{"compound": "Sr2CuO2ClI", "space_group": "I4mm", "system": "(100) surface, 9.9 Å film", "method": "DFT-PBEsol", "DOS within ~0.2 eV of EF [states/eV per atom]": 0.356}
{"compound": "Y3Ru2Zn(110) surface", "space_group": "No. 123", "system": "7.2 Å film", "method": "BEEF-vdW", "DOS within ~0.2 eV of EF [states/eV per atom]": 0.973}
{"compound": "CrP2", "system": "(100) film, about 7 Å thick, with W for the outermost Cr", "method": "DFT (r2SCAN)", "DOS within ~0.2 eV of EF [states/eV per atom]": 0.498}
{"compound": "CaZnIn(10-10) surface", "space_group": "No. 189", "system": "18.8 Å film", "method": "r²SCAN+rVV10", "DOS within ~0.2 eV of EF [states/eV per atom]": 0.509}
{"compound": "Au3Cu3Ga(0001) surface", "space_group": "No. 176", "system": "6.7 Å film", "method": "vdW-DF3-opt1", "DOS within ~0.2 eV of EF [states/eV per atom]": 0.421}
{"compound": "WTiSiGe3(100) surface", "space_group": "No. 5", "system": "4.2 Å film", "method": "hybrid DFT (HSE06)", "DOS within ~0.2 eV of EF [states/eV per atom]": 0.408}
{"compound": "SrRuRhSi2(100) surface", "space_group": "No. 119", "system": "4.2 Å film", "method": "DFT (r2SCAN)", "DOS within ~0.2 eV of EF [states/eV per atom]": 0.665}
{"compound": "Ca3Pd2Sn3(010) surface", "space_group": "No. 12", "system": "4.6 Å film", "method": "DFT-PBEsol", "remark": "doubtful", "DOS within ~0.2 eV of EF [states/eV per atom]": 0.448}
{"compound": "Rh2PtIn(100) surface", "space_group": "No. 139", "system": "4.0 Å film", "method": "HISS", "DOS within ~0.2 eV of EF [states/eV per atom]": 0.864}
{"compound": "LaAgAsF", "system": "(100)-oriented film, about 8 Å thick (on the ordered crystal's own axes), with H for the outermost F", "method": "WC", "DOS within ~0.2 eV of EF [states/eV per atom]": 0.245}
{"compound": "Cu7GaAl4(001) surface", "space_group": "No. 2", "system": "6.3 Å film", "method": "DFT-PBEsol", "remark": "doubtful", "DOS within ~0.2 eV of EF [states/eV per atom]": 0.358}
{"compound": "half-Heusler ScPtSn(110) surface", "system": "11.2 Å film", "method": "WC", "DOS within ~0.2 eV of EF [states/eV per atom]": 0.708}